DFT results

Hf2ZrTiO8 (hafnium zirconium titanium oxide) [C2/m] (biaxially strained by +1.5% in the (001) plane, cell otherwise fixed) was studied in GAM, where its hole mass (harmonic mean over directions) equals 2.373 m_e.
Te2O2SeS [Pm] ((001)-plane biaxial strain: -2%) was studied in r²SCAN+D3(BJ), where its hole mass (harmonic mean over directions) equals 0.746 m_e, its median energy of the optical transitions equals 4.292 eV, its energy relative to the unstrained cell equals 4.946 meV/atom and its mean in-plane stress, positive in tension equals -2.006 GPa.
PbHg2ZnTe4 [P-4m2] was studied in r2SCAN meta-GGA, where its hole mass (harmonic mean over directions) equals 0.643 m_e.
Within GGA-PBEsol, Zn2Ca3BaN2As2 [Pm] is found to have a hole mass (harmonic mean over directions) of 0.208 m_e and a median energy of the optical transitions of 3.495 eV.
Within r²SCAN+D3(BJ), C10H12N2S4 [P-1] (remark: doubtful) is found to have a hole mass (harmonic mean over directions) of 1.649 m_e.
C7H5NTe5 [P-1] was studied in r²SCAN+D3(BJ) (remark: doubtful: the gap is so narrow that the bands may be inverted), where its hole mass (harmonic mean over directions) equals 0.791 m_e.
Within r2SCAN meta-GGA, SrCu6F8 (strontium copper fluoride) [R-3] (remark: doubtful) is found to have a hole mass (harmonic mean over directions) of 5.429 m_e.
KCsTeSe [P3m1] was studied in r2SCAN meta-GGA, where its hole mass (harmonic mean over directions) equals 1.881 m_e.